| formula | system | theory | Bader charge of Cu (ground state) [e] | Bader charge of Cu (with the core hole, counting its charge) [e] |
|---|---|---|---|---|
| pristine copper (111) substrate | surface Cu atom (bonded to 9 Cu, and to Hf of the adsorbate; 0.2 Å below the adsorbate-free surface's top heavy atom) beside intact adsorbed HfCl4, coverage 1.14 per nm² | r2SCAN on r2SCAN+rVV10 geometries | -0.39 | 0.07 |